First-principles data

Q: What does r2SCAN give for Ca16Pt7 (space group Fm-3m, no. 225)?
A: The G-modulus is 16 GPa and the E-modulus is 42 GPa.

Task: estimate the r2SCAN+U result for LiAlCr2V2O8 (space group Cmc21, no. 36).
Answer: compression modulus 201 GPa

Task: estimate the r2SCAN result for CoRu2Si3 (space group P212121, no. 19).
Answer: magnetization M 0.17 Bohr magnetons per atom

Q: What does HSE06 give for NaBa6Nb(BO3)6 (space group R-3, no. 148)?
A: The calculated minimum vertical gap between the valence and conduction bands is 4.44 eV.

Q: What does r2SCAN give for Pt6PbSn (space group Fm-3m)?
A: The compression modulus is 207 GPa.

Task: estimate the HSE06 result for Th2CdZnAs2N2 (space group P2/m, no. 10).
Answer: calculated minimum vertical gap between the valence and conduction bands 1.39 eV and calculated fundamental gap including spin–orbit effects 1.13 eV

Q: What does r2SCAN+rVV10 give for the (0001) face of NaPtGa2 (space group R-3m, no. 166)?
A: The surface energy γ is 0.19 J/m2.

Task: estimate the r2SCAN result for the (001) face of Li3Nb2WO6 (space group P-1, no. 2) (remark: may be polar).
Answer: surface energy γ 1.23 J/m2